crystal; case; method; ²⁷Al quadrupolar coupling constant [MHz]; atomic spin population (Voronoi partitioning) [electrons]
wurtzite aluminum nitride; Al-on-N antisite defect (AlN), charge +1, spin 3/2, about C3v symmetry, nucleus: Al with 4 Al at 2.37 to 2.39 Å, part of the defect and with the most spin; r2SCAN on HSE06 geometries; -4.17; 1.179
θ-aluminum oxide; vacancy–vacancy defect pair (VAl–VO), charge 0, spin 1/2, on the Al site with 4 O at a mean 1.77 Å and the O site with 3 Al at a mean 1.83 Å, about Cs symmetry, nucleus: Al with 4 O at 1.73 to 1.80 Å, 3.37 Å from the atom with the most spin, mean of 2 alike; DD-PBE0 on HSE06 geometries; 7.87; 0.000